First-principles data

Pd7Au [Fm-3m] | LDA (VWN) | density of states within about 0.4 eV of the Fermi energy 1.617 states/eV per atom
W3Mo2Ge2Si8 [C2/m], (001) surface, 11.4 Å film | DFT-r2SCAN | density of states within about 0.2 eV of the Fermi energy 0.433 states/eV per atom
GaSiO3 [P-31m] | PBEsol+D3(BJ) | theoretical direct band gap 3.843 eV
Ba5Cr5O14 [P-3m1] | DFT-HSE06 (remark: not the ground state) | ΔEf -2.50 eV/atom
Au4In5Sn3 [R3m], Cd_In (site 1 of 5), 6.67% Cd-doped | DFT-r2SCAN | lattice parameter a 4.654 angstrom | c lattice constant 46.24 angstrom | mean dopant-site bond length (CN = 4) 2.903 angstrom | change in cell volume per atom -0.402 %
trilayer nickelate La4Ni3O8 | PBEsol+DMFT | max. long-lived d moment (PM state) 0.484 Bohr magnetons | max. d-shell μ_inst 1.055 Bohr magnetons
Ca2MgPt4Si3 [P-4m2] | DFT-PBEsol | density of states within about 0.4 eV of the Fermi energy 0.511 states/eV per atom
HfNbN2 [P-6m2], C_N (next to 3 Hf and 3 Nb), 1 of 24 replaced | SOGGA | substitution energy 1.64 eV
V2CrMn [Fm-3m], neutral vanadium antisite on the Cr site, supercell of 32 atoms | DFT-PBEsol | density of states within about 0.4 eV of the Fermi energy 0.663 states/eV per atom
Sr2Au4InSn3 [C222], Ga_Au (site 2 of 3), 1 of 12 replaced | DFT-HSE06 | substitution energy 0.14 eV
La2NiCuO6 [R-3] | DFT-HSE06 | theoretical band gap 0.00 eV
CoCrAs2 [Pmn2_1], (100) face, film 3.5 angstroms in thickness | DFT-PBEsol | density of states within about 0.4 eV of the Fermi energy 0.918 states/eV per atom | spin polarisation in the vicinity of the Fermi level 1.26 % | maximum spin magnetic moment on a single atom 1.888 Bohr magnetons
Sc2Rh5B2Ge [P4/mbm], Si_Ge, 1 of 4 replaced | HSEsol | density of states within about 0.4 eV of the Fermi energy 0.170 states/eV per atom
BaCo2Si2, (101) film, about 11 Å thick (on the ordered crystal's own axes), with As for the outermost Si | DFT-PBEsol | net magnetic moment μ 0.09 μ_B/atom
ScNi2In [Fm-3m] | DFT-PBEsol | density of states within about 0.4 eV of the Fermi energy 0.661 states/eV per atom
Mg2HgZn2Se5 [I-4m2] | DFT-HSE06 | lattice parameter a 4.161 angstrom | c lattice constant 29.61 angstrom | calculated density 5.020 g/cm3 | average nearest-neighbor distance 2.529 angstrom | shortest interatomic distance 2.485 angstrom